{"compound": "ordered AlSb₀.₅As₀.₅", "space_group": "P4̄m2", "system": "H_{As}, alloy with ordered site occupancies", "method": "DD-RSH-CAM", "minimum H–Al interatomic distance in charge state +2 [angstrom]": 1.87, "H off-site displacement, q = +2 [angstrom]": 1.10, "minimum H–Al interatomic distance in charge state 0 [angstrom]": 1.79, "H off-site displacement, q = 0 [angstrom]": 1.40, "minimum H–Al interatomic distance in charge state -2 [angstrom]": 1.62, "H off-site displacement, q = -2 [angstrom]": 1.24}